Simulation summary

We ran LC-ωPBE-D3(BJ)/SMD//B3LYP-D4 on the cleavage of the Si–N bond of the silicon nitride cluster model Si(NH2)2(OH)-NHSiH3 by H3PO4 in aqueous solution (associative pathway, 6 additional explicit waters, etchant concentration 1 mol/L) (remark: this method missed its lab check; probably overstates the barrier, as another protonated group would leave first; another path, with a much lower barrier, may be taken instead; ωB97M-V's Si-N barriers are far below those from measured etch rates) and found that its activation free energy at 25 °C (largest rise from the reactants or any earlier minimum) is 44.0 kJ/mol and its decadic logarithm of the Eyring–Polanyi rate per bond in s⁻¹ at 25 °C with etchant at 1 mol dm⁻³ is 5.1. When the silicon nitride wet-etch step in which two HF molecules cleave the Si-N bond of the model cluster Si(NH2)F2-NHSiH3 in water (with 3 extra water molecules treated explicitly, 1 mol L⁻¹ preassembled etchant, via an associative pathway) is calculated with LC-ωPBE-D3(BJ)/SMD//B3LYP-D4 (remark: this method missed its lab check; probably overstates the barrier, as another protonated group would leave first; rough, as its top isn't a saddle; ωB97M-V's Si-N barriers are far below those from measured etch rates), the activation free energy at 25 °C (largest rise from the reactants or any earlier minimum) is 54.2 kJ/mol and the log10 of the Eyring rate constant per bond (s⁻¹) at 25 °C and 1 M preassociated etchant is 3.3. When the reaction of the HF2⁻ anion with Si(GeH3)(OH)2–GeH3 (model compound for SiGe) that cleaves the Si–Ge linkage in water (1 explicit waters beyond the reactants, c(etchant) = 1 mol/L, associative) is calculated with r2SCAN-D4/SMD//B3LYP-D4 (remark: this method missed its lab check; with so few waters the barrier may be far off; ωB97M-V's barriers for Ge and SiGe are far above those from measured etch rates), the activation free energy at 25 °C (largest rise from the reactants or any earlier minimum) is 44.2 kJ/mol and the decadic logarithm of the Eyring–Polanyi rate per bond in s⁻¹ at 25 °C with etchant at 1 mol dm⁻³ is 5.1. When Si-Si bond oxidation in an aqueous medium with HO2⁻ as the oxidant (silicon represented by a SiF3-SiH2F cluster) (microsolvated by 3 additional H2O, c(etchant) = 1 mol/L, oxidation in multiple steps) is calculated with PBE0-D3(BJ)/SMD//B3LYP-D4 (remark: this method missed its lab check), the activation free energy at 25 °C (largest rise from the reactants or any earlier minimum) is 43.7 kJ/mol and the decadic logarithm of the Eyring–Polanyi rate per bond in s⁻¹ at 25 °C with etchant at 1 mol dm⁻³ is 5.1. When acid attack by aqueous H3O⁺ on the silicon nitride model cluster Si(NH2)3-NH2 with hydrolysis of its Si–N bond (1 M etchant, 2 more waters treated explicitly, associative channel, distinct from the lowest-lying path found) is calculated with r2SCAN-D4/SMD//B3LYP-D4 (remark: this method missed its lab check; ωB97M-V's Si-N barriers are far below those from measured etch rates), the activation free energy at 25 °C (largest rise from the reactants or any earlier minimum) is 37.9 kJ/mol. We ran PBE0-D3(BJ)/SMD//B3LYP-D4 on Si-O scission by OH⁻(aq) in SiF3-OHf(OH)3 (Hf silicate cluster) (associative pathway, 3 additional explicit waters, etchant concentration 1 mol/L) (remark: this method missed its lab check; the metal has fewer neighbors than in many solids, so may react far more easily than its film; the metal may hold too few waters; forms with a further bridge, which can be much lower, were left out) and found that its activation free energy at 25 °C (largest rise from the reactants or any earlier minimum) is 46.4 kJ/mol and its decadic logarithm of the Eyring–Polanyi rate per bond in s⁻¹ at 25 °C with etchant at 1 mol dm⁻³ is 4.7. When Si-C bond cleavage of the Si(OH)3-CH2F cluster by the OH⁻ anion in aqueous solution (pristine or plasma-exposed low-k film model) (associative pathway, 3 additional explicit waters, etchant concentration 1 mol/L) is calculated with r2SCAN-D4/SMD//B3LYP-D4 (remark: this method missed its lab check), the activation free energy at 25 °C (largest rise from the reactants or any earlier minimum) is 106.4 kJ/mol and the decadic logarithm of the Eyring–Polanyi rate per bond in s⁻¹ at 25 °C with etchant at 1 mol dm⁻³ is -5.8. We ran r2SCAN-D4/SMD//B3LYP-D4 on the aqueous cleavage of the Si-Si bond of SiH(SiH3)(OH)-SiH3 (a cluster model of silicon) by water (helped by NH3) (3 further explicit waters, etchant at 1 mol/L, associative path) (remark: this method missed its lab check) and found that its activation free energy at 25 °C (largest rise from the reactants or any earlier minimum) is 51.8 kJ/mol and its decadic logarithm of the Eyring–Polanyi rate per bond in s⁻¹ at 25 °C with etchant at 1 mol dm⁻³ is 3.7. We ran ωB97M-V/C-PCM//B3LYP-D4 on the wet-chemical oxidation of the Si-H bond in a SiH2(GeH3)-H cluster representing SiGe by aqueous ClO⁻ (microsolvated by 3 additional H2O, c(etchant) = 1 mol/L, oxidation in multiple steps) (remark: this method missed its lab check; only the oxidant's O transfer was searched, and its Cl transfer may be much faster) and found that its activation free energy at 25 °C (largest rise from the reactants or any earlier minimum) is 88.7 kJ/mol and its decadic logarithm of the Eyring–Polanyi rate per bond in s⁻¹ at 25 °C with etchant at 1 mol dm⁻³ is -2.7. When Si–O bond cleavage in the low-k organosilicate cluster model Si(CH3)(OH)2–OSi(OH)3 by HF2⁻ with NH4⁺ in aqueous solution (with 3 extra water molecules treated explicitly, 1 mol L⁻¹ preassembled etchant, via an associative pathway) is calculated with LC-ωPBE-D3(BJ)/SMD//B3LYP-D4 (remark: this method missed its lab check), the activation free energy at 25 °C (largest rise from the reactants or any earlier minimum) is 57.6 kJ/mol and the log10 of the Eyring rate constant per bond (s⁻¹) at 25 °C and 1 M preassociated etchant is 2.7. When acid hydrolysis of the Ge–O bond in the GeO2 cluster model Ge(OH)3-OGe(OH)3 by aqueous H3O⁺ (etchant at 1 mol/L, no additional explicit waters, associative path) is calculated with LC-ωPBE-D3(BJ)/SMD//B3LYP-D4 (remark: this method missed its lab check; with so few waters the barrier may be far off), the activation free energy at 25 °C (largest rise from the reactants or any earlier minimum) is 65.2 kJ/mol and the decadic logarithm of the Eyring–Polanyi rate per bond in s⁻¹ at 25 °C with etchant at 1 mol dm⁻³ is 1.4. When the reaction of Si(OH)F2-OH with HF in water that breaks the Si-O bond (1 M etchant, 3 more waters treated explicitly, associative channel, distinct from the lowest-lying path found) is calculated with PBE0-D3(BJ)/SMD//B3LYP-D4 (remark: this method missed its lab check; the vibrations don't confirm a saddle), the activation free energy at 25 °C (largest rise from the reactants or any earlier minimum) is 43.5 kJ/mol. When the aqueous-phase attack of the HF2⁻ ion that cleaves the Si–N bond of Si(NH2)3-NH2 (a cluster representing silicon nitride) (1 explicit waters beyond the reactants, c(etchant) = 1 mol/L, associative) is calculated with ωB97M-V/C-PCM//B3LYP-D4 (remark: this method missed its lab check; with so few waters the barrier may be far off; ωB97M-V's Si-N barriers are far below those from measured etch rates), the activation free energy at 25 °C (largest rise from the reactants or any earlier minimum) is 66.7 kJ/mol and the decadic logarithm of the Eyring–Polanyi rate per bond in s⁻¹ at 25 °C with etchant at 1 mol dm⁻³ is 1.1. We ran DLPNO-CCSD(T)/CBS//B3LYP-D4 plus ωB97M-V/SMD solvation on water-induced Si–H scission in SiH(OH)2-H under aqueous conditions (associative route in pure H₂O, 3 explicit waters in addition to the reactants) (remark: this method missed its lab check) and found that its activation free energy at 25 °C (largest rise from the reactants or any earlier minimum) is 111.7 kJ/mol and its decadic logarithm of the Eyring–Polanyi rate per bond in s⁻¹ at 25 °C in neat water is -6.8. When the aqueous hydrolysis of the Si-O bond of the silicon cluster model SiH2(SiH3)-OH (alt. to lowest path found, direct mechanism with no adduct intermediate, pure H₂O, 3 additional explicit H₂O) is calculated with PBE0-D3(BJ)/SMD//B3LYP-D4 (remark: this method missed its lab check), the activation free energy at 25 °C (largest rise from the reactants or any earlier minimum) is 85.1 kJ/mol. When aqueous-phase Si–H scission by OH⁻ in the SiH(SiH3)2-H cluster model of Si (associative pathway, 2 additional explicit waters, etchant concentration 1 mol/L) is calculated with ωB97M-V/C-PCM//B3LYP-D4 (remark: this method missed its lab check; rough, as its top isn't a saddle), the activation free energy at 25 °C (largest rise from the reactants or any earlier minimum) is 44.5 kJ/mol and the decadic logarithm of the Eyring–Polanyi rate per bond in s⁻¹ at 25 °C with etchant at 1 mol dm⁻³ is 5.0. We ran ωB97M-V/SMD//B3LYP-D4 on aqueous-phase scission of the gallium–oxygen bond in GaF2(H2O)-OGa(OH)2(H2O) (a molecular model for Ga2O3) by HCl (3 more waters included explicitly, 1 mol dm⁻³ etchant with its components already associated, metal first takes up the new ligand) (remark: this method missed its lab check; the metal has fewer neighbors than in many solids, so may react far more easily than its film; the metal may hold too few waters; ωB97M-V's barriers on metals are below measured ones; forms with a further bridge, which can be much lower, were left out) and found that its activation free energy at 25 °C (largest rise from the reactants or any earlier minimum) is 36.0 kJ/mol and its log10 of the Eyring rate constant per bond (s⁻¹) at 25 °C and 1 M preassociated etchant is 6.5. When aqueous Si-Si bond oxidation with H2O2 as the oxidant in the SiF3-Si(SiH3)2GeH3 cluster used to model SiGe (microsolvated by 3 additional H2O, c(etchant) = 1 mol/L, oxidation in multiple steps) is calculated with LC-ωPBE-D3(BJ)/SMD//B3LYP-D4 (remark: this method missed its lab check), the activation free energy at 25 °C (largest rise from the reactants or any earlier minimum) is 75.8 kJ/mol and the decadic logarithm of the Eyring–Polanyi rate per bond in s⁻¹ at 25 °C with etchant at 1 mol dm⁻³ is -0.5. When aqueous-phase scission of the germanium–oxygen bond in Ge(OH)-OGeOH (a molecular model for GeO) by the F⁻ ion (associative pathway, 3 additional explicit waters, etchant concentration 1 mol/L) is calculated with r2SCAN-D4/SMD//B3LYP-D4 (remark: this method missed its lab check; counts from a minimum that may not be reached), the effective activation Gibbs energy at 25 °C (maximum rise above the lowest preceding minimum, reactants and off-path minima included) is 65.4 kJ/mol and the decadic logarithm of the Eyring–Polanyi rate per bond in s⁻¹ at 25 °C with etchant at 1 mol dm⁻³ is 1.3. We ran ωB97M-V/SMD//B3LYP-D4 on the aqueous oxidation of the Si-P bond of SiH2(OH)-PH2 (a cluster model of phosphorus-doped silicon) by H2O2 with NH3 (+3 explicit H2O, [preassociated etchant] = 1 M, stepwise oxidation) (remark: this method missed its lab check) and found that its activation free energy at 25 °C (largest rise from the reactants or any earlier minimum) is 55.0 kJ/mol and its log10 of the Eyring rate constant per bond (s⁻¹) at 25 °C and 1 M preassociated etchant is 3.2. We ran r2SCAN-D4/SMD//B3LYP-D4 on the aqueous oxidation of the Si-H bond of SiH(SiH3)(OH)-H (a cluster model of silicon) by H2O2 (3 further explicit waters, etchant at 1 mol/L, an alternative to the lowest path found, multistep oxidation) (remark: this method missed its lab check) and found that its activation free energy at 25 °C (largest rise from the reactants or any earlier minimum) is 70.0 kJ/mol. We ran ωB97M-V/SMD//B3LYP-D4 on the reaction of the OH⁻ anion with In(OH)2(H2O)–PH2 (model compound for InP) that cleaves the In–P linkage in water (no further explicit waters, etchant at 1 mol/L, hydrolysis) (remark: this method missed its lab check; the metal has fewer neighbors than in many solids, so may react far more easily than its film; the metal may hold too few waters; with so few waters the barrier may be far off; ωB97M-V's barriers on metals are below measured ones) and found that its activation free energy at 25 °C (largest rise from the reactants or any earlier minimum) is 104.9 kJ/mol and its decadic logarithm of the Eyring–Polanyi rate per bond in s⁻¹ at 25 °C with etchant at 1 mol dm⁻³ is -5.6. We ran PBE0-D3(BJ)/SMD//B3LYP-D4 on HF2⁻ attack in water that cleaves the Ge–O bond of Ge(OH)3-OSiH3 (a molecular model of SiGe oxide) (etchant at 1 mol/L, no additional explicit waters, associative path) (remark: this method missed its lab check; with so few waters the barrier may be far off) and found that its activation free energy at 25 °C (largest rise from the reactants or any earlier minimum) is 30.9 kJ/mol and its decadic logarithm of the Eyring–Polanyi rate per bond in s⁻¹ at 25 °C with etchant at 1 mol dm⁻³ is 7.4. When the reaction of the OH⁻ anion with InF2(H2O)–NHIn(OH)2(H2O) (model compound for InN) that cleaves the In–N linkage in water (3 extra explicit H2O, [etchant] = 1 M, hydrolysis pathway) is calculated with PBE0-D3(BJ)/SMD//B3LYP-D4 (remark: this method missed its lab check; the metal has fewer neighbors than in many solids, so may react far more easily than its film; the metal may hold too few waters; ωB97M-V's barriers on metals are below measured ones; forms with a further bridge, which can be much lower, were left out), the activation free energy at 25 °C (largest rise from the reactants or any earlier minimum) is 63.3 kJ/mol and the decadic logarithm of the Eyring–Polanyi rate per bond in s⁻¹ at 25 °C with etchant at 1 mol dm⁻³ is 1.7. When aqueous-phase oxidation by H2O2 of the Si-H bond in silicon modeled as a Si(SiH3)3-H cluster (explicit solvation by 3 extra H2O, etchant conc. 1 M, nonconcerted oxidation, alternate mechanism to the lowest found) is calculated with r2SCAN-D4/SMD//B3LYP-D4 (remark: this method missed its lab check), the activation free energy at 25 °C (largest rise from the reactants or any earlier minimum) is 112.8 kJ/mol. When the aqueous cleavage of the Si-O bond of SiF-O at a corner of the cube Si8O12, whose other corners bear H (a cluster model of SiO2) by acid hydrolysis with H3O⁺ (3 further explicit waters, etchant at 1 mol/L, associative path) is calculated with ωB97M-V/SMD//B3LYP-D4 (remark: this method missed its lab check; probably too high, as the hydronium must stay beside the bond), the activation free energy at 25 °C (largest rise from the reactants or any earlier minimum) is 107.1 kJ/mol, the decadic logarithm of the Eyring–Polanyi rate per bond in s⁻¹ at 25 °C with etchant at 1 mol dm⁻³ is -6.0 and the per-bond log_10(k_TST/L mol⁻¹ s⁻¹) at 25 °C in the dilute limit is -6.0. We ran PBE0-D3(BJ)/SMD//B3LYP-D4 on aqueous-phase scission of the silicon–oxygen bond in Si(OSiH3)F2-OSiH3 (a molecular model for SiO2) by H3PO4 (etchant at 1 mol/L, no additional explicit waters, associative path) (remark: this method missed its lab check) and found that its activation free energy at 25 °C (largest rise from the reactants or any earlier minimum) is 59.0 kJ/mol and its decadic logarithm of the Eyring–Polanyi rate per bond in s⁻¹ at 25 °C with etchant at 1 mol dm⁻³ is 2.5. When the aqueous oxidation of the Si-Si bond of SiH(SiH3)2-SiH3 (a cluster model of silicon) by H2O2 (2 further explicit waters, etchant at 1 mol/L, multistep oxidation) is calculated with LC-ωPBE-D3(BJ)/SMD//B3LYP-D4 (remark: this method missed its lab check), the activation free energy at 25 °C (largest rise from the reactants or any earlier minimum) is 147.9 kJ/mol and the decadic logarithm of the Eyring–Polanyi rate per bond in s⁻¹ at 25 °C with etchant at 1 mol dm⁻³ is -13.1. When the aqueous oxidation of the Si-H bond of SiH3-H by H2O2 with F⁻ (3 extra explicit water molecules, etchant 1 M with components pre-complexed, non-lowest alternative, multi-step oxidation) is calculated with DLPNO-CCSD(T)/CBS//B3LYP-D4 plus ωB97M-V/SMD solvation (remark: this method missed its lab check), the activation free energy at 25 °C (largest rise from the reactants or any earlier minimum) is 121.3 kJ/mol. When the reaction of the SiGe model cluster SiH(GeH3)2-GeH3 with HF2⁻ and NH4⁺ in water that breaks the Si–Ge bond (with 3 extra water molecules treated explicitly, 1 mol L⁻¹ preassembled etchant, via an associative pathway) is calculated with ωB97M-V/SMD//B3LYP-D4 (remark: this method missed its lab check; ωB97M-V's barriers for Ge and SiGe are far above those from measured etch rates), the activation free energy at 25 °C (largest rise from the reactants or any earlier minimum) is 95.8 kJ/mol and the log10 of the Eyring rate constant per bond (s⁻¹) at 25 °C and 1 M preassociated etchant is -4.0. We ran ωB97M-V/SMD//B3LYP-D4 on the wet-etch reaction in which liquid water breaks the Si-Si bond of silicon modeled as a Si(OH)3-SiF3 cluster (associative route in pure H₂O, 3 explicit waters in addition to the reactants) (remark: this method missed its lab check) and found that its activation free energy at 25 °C (largest rise from the reactants or any earlier minimum) is 50.6 kJ/mol and its decadic logarithm of the Eyring–Polanyi rate per bond in s⁻¹ at 25 °C in neat water is 3.9. When aqueous-phase scission of the gallium–nitrogen bond in GaF2(H2O)-NHGa(OH)2(H2O) (a molecular model for GaN) by HCl (3 more waters included explicitly, 1 mol dm⁻³ etchant with its components already associated, metal first takes up the new ligand) is calculated with ωB97M-V/C-PCM//B3LYP-D4 (remark: this method missed its lab check; the metal has fewer neighbors than in many solids, so may react far more easily than its film; the metal may hold too few waters; ωB97M-V's barriers on metals are below measured ones; forms with a further bridge, which can be much lower, were left out), the activation free energy at 25 °C (largest rise from the reactants or any earlier minimum) is 57.5 kJ/mol and the log10 of the Eyring rate constant per bond (s⁻¹) at 25 °C and 1 M preassociated etchant is 2.7.